Calculated properties

According to r²SCAN with independent particles and HSE06's gap, where absorption reaches 1 per μm, LiNbO2 in P6_3/mmc, hexagonal has a threshold energy hν for an absorption coefficient of 1 per micron of 2.41 eV.
At the r2SCAN level, NaLiZrWN4 in Pc, monoclinic shows a cell volume per atom of 14.3 Å³ per atom.
At the r²SCAN+U level, AlMoO3 in P-6m2, hexagonal shows a density ρ of 5.39 g/cm3 and a ΔE vs. competing phases of 13 meV/atom.
At the r2SCAN level, a Ta7Sb(100) slab in F4_132, cubic shows a WF of 4.07 eV.
According to r2SCAN, Cs2SiTe3 in C2/m has a r2SCAN high-frequency relative permittivity of 4.45.
According to r2SCAN, Ag4Al in I4/m, tetragonal has a cell volume per atom of 16.8 Å³ per atom.
At the G0W0 from r²SCAN level, SnSb4As3 in Pm shows an excited-electron lifetime at 2 eV from one-shot GW of 15.4 fs, an electron IMFP at 2 eV (G0W0) of 10.6 nm, an electron IMFP at 5 eV (G0W0) of 1.9 nm, a G0W0 hole lifetime at 2 eV of 9.5 fs and a G0W0 hole inelastic mean free path at 2 eV of 5.5 nm.
According to r2SCAN, MnFeNiSi in F-43m has a net spin moment of 1.25 Bohr magnetons per atom.